crystal; system; functional; remark; isotropic ¹¹⁹Sn hyperfine coupling constant A_iso [MHz]; A_dip(¹¹⁹Sn) (A∥ = A_iso + 2A_dip) [MHz]
rutile tin dioxide; vacancy on the O sublattice, charge +1, spin 1/2, about C2v symmetry, nucleus: Sn with 6 O at 2.05 to 2.12 Å, 3.71 Å from the atom with the most spin; r2SCAN on HSE06 geometries; the isotropic part lacks core polarization; -644; -12.0